{"compound": "α-As2Te3", "space_group": "C2/m", "system": "(100) surface, 20.9 Å film", "method": "BLYP", "conduction band minimum below the vacuum level [eV]": 3.85}
{"compound": "GeSe", "system": "sulfur replacing selenium (S_Se) in a sheet, on 1 of 18 sublattice sites", "method": "PET-OMat-S (machine-learned potential)", "substitutional energy [eV]": -0.04}